A Rh-for-Ga substitution in AlGa3P4 (P-43m) (alloy with ordered site occupancies, growth conditions best suited to forming the defect, μ_Rh − μ_Rh(elemental) = -1.3 eV, μ_Ga − μ_Ga(elemental) = -0.59 eV) was studied in r2SCAN with HSE06 band edges (remark: not checked against measurements), where its defect formation energy ΔH_D,q (q = +2, E_F = E_V) equals 1.70 eV, its defect formation energy ΔH_D,q (q = -1, E_F = E_V) equals 3.72 eV, its defect formation energy ΔH_D,q (q = -2, E_F = E_V) equals 5.76 eV and its defect formation energy ΔH_D,q (q = -3, E_F = E_V) equals 8.36 eV.

A Sc-for-Ga substitution in luzonite-type AlGa3As4 (alloy with ordered site occupancies, growth conditions best suited to forming the defect, μ_Sc − μ_Sc(elemental) = -3.19 eV, μ_Ga − μ_Ga(elemental) = -0.9 eV) was studied in r2SCAN with HSE06 band edges (remark: not checked against measurements), where its defect formation energy ΔH_D,q (q = 0, E_F = E_V) equals 1.58 eV, its defect formation energy ΔH_D,q (q = -1, E_F = E_V) equals 3.61 eV and its E_form (E_F at midgap) equals 1.58 eV.

Within r2SCAN with HSE06 band edges, a Ru-for-C substitution in silicon carbodiimide nitride (Si2CN4) (Aea2) (Δμ_Ru = 0 eV, Δμ_C = 0 eV, relative to the elemental phases) (remark: the host itself is unstable; the chemical potentials are unsure; not converged with the cell's size; an unsure finite-size correction; not checked against measurements) is found to have a defect formation energy ΔH_D,q (q = -3, E_F = E_V) of 17.17 eV and a defect formation energy ΔH_D,q (q = -4, E_F = E_V) of 22.64 eV.